crystal; symmetry; method; result
rhodium iridium oxide (RhIrO4); P2_1/c; r2SCAN meta-GGA; "energy above competing phases 6 meV/atom; states at Fermi level 0.53 per eV per atom"
LaTc2Ga2C; P4/mmm; r2SCAN meta-GGA; "energy above competing phases -22 meV/atom; states at Fermi level 0.52 per eV per atom"
zirconium platinum silver antimonide (Zr2Pt3AgSb3); Imm2; r2SCAN+rVV10; energy above competing phases 27 meV/atom
Hf5SbTe4; Amm2; rev-vdW-DF2; energy above competing phases 21 meV/atom
magnesium hafnium aluminum boride (Mg4HfAl3B4); P3m1; r2SCAN meta-GGA; "energy above competing phases 70 meV/atom; states at Fermi level 0.28 per eV per atom"
lithium copper sulfide (LiCuS4); P2/m; r2SCAN meta-GGA; "energy above competing phases 48 meV/atom; states at Fermi level 0.42 per eV per atom"
Be(N3)Cl; P21/m; r2SCAN+rVV10; energy above competing phases 298 meV/atom
BaCrTe2; Cmcm; r2SCAN+rVV10; energy above competing phases 112 meV/atom
Ti-Ta-W compound TiTa6W; R3m; r2SCAN+rVV10; "energy above competing phases 30 meV/atom; cohesive energy 7.92 eV/atom; states at Fermi level 1.19 per eV per atom"
copper ditelluride (CuTe2); C2/m; r2SCAN+rVV10; "energy above competing phases 29 meV/atom; states at Fermi level 0.45 per eV per atom"
cadmium indium selenide (CdIn2Se4); I-42m; r2SCAN+rVV10; energy above competing phases -23 meV/atom
barium cyanate (BaC2O2N2); R-3; r2SCAN+rVV10; energy above competing phases -21 meV/atom